Computed values

The point defect Ga_B in Ta2FeB2 in No. 127 (1 in 12) was studied in HSE12, where its density of electronic states g(E) within roughly 0.4 eV on either side of the Fermi level equals 0.195 states/eV per atom, its spin polarisation of the electronic states near the Fermi level equals -6.30 %, its net spin magnetisation per cell equals 14.19 μB and its largest local spin magnetic moment μ_spin equals 2.997 μB.
Within TASK, K2TiSnO6 in No. 99 is found to have a density of electronic states g(E) within roughly 0.4 eV on either side of the Fermi level of 0.424 states/eV per atom, a spin polarisation of the electronic states near the Fermi level of -89.00 % and a largest local spin magnetic moment μ_spin of 0.493 μB.
Zr5SnGe2 in No. 69 was studied in r²SCAN, where its density of electronic states g(E) within roughly 0.4 eV on either side of the Fermi level equals 0.904 states/eV per atom.
The point defect Rh_Co (site 2 of 2) in LaYCo4 in No. 47 (1 in 16) was studied in TASK, where its density of electronic states g(E) within roughly 0.4 eV on either side of the Fermi level equals 0.644 states/eV per atom, its spin polarisation of the electronic states near the Fermi level equals -35.41 %, its net spin magnetisation per cell equals 18.38 μB and its largest local spin magnetic moment μ_spin equals 1.634 μB.
Co2Al5 in P63/mmc was studied in r2SCAN-L, where its density of electronic states g(E) within roughly 0.4 eV on either side of the Fermi level equals 0.280 states/eV per atom.
The point defect Ga_Sn^{0} (site 2 of 2) in Pd9GaSn2 in No. 107 (24-atom cell) was studied in r2SCAN+SOC, where its density of electronic states g(E) within roughly 0.4 eV on either side of the Fermi level equals 0.334 states/eV per atom.
Within r²SCAN, a neutral Pd vacancy (site 1 of 4) in BaCa3Pd8 in P3m1 (36-atom cell) is found to have a density of electronic states g(E) within roughly 0.4 eV on either side of the Fermi level of 0.345 states/eV per atom.
Cl substituting for B in Cr2B in I4/mcm (1 in 8) was studied in HISS, where its density of electronic states g(E) within roughly 0.4 eV on either side of the Fermi level equals 0.442 states/eV per atom.
Within HSE06, YPd2Al in No. 194 is found to have a density of electronic states g(E) within roughly 0.4 eV on either side of the Fermi level of 0.474 states/eV per atom.
Within r²SCAN, Pd5Ag2Te in No. 107 is found to have a density of electronic states g(E) within roughly 0.4 eV on either side of the Fermi level of 0.421 states/eV per atom.
Within HSE06, the point defect V_Se^{0} (6-fold site) in SrAg5Se4 in No. 71 (30-atom cell) is found to have a density of electronic states g(E) within roughly 0.4 eV on either side of the Fermi level of 0.309 states/eV per atom.
Within r²SCAN, CoNi2CuAl4 in R-3m is found to have a density of electronic states g(E) within roughly 0.4 eV on either side of the Fermi level of 0.360 states/eV per atom.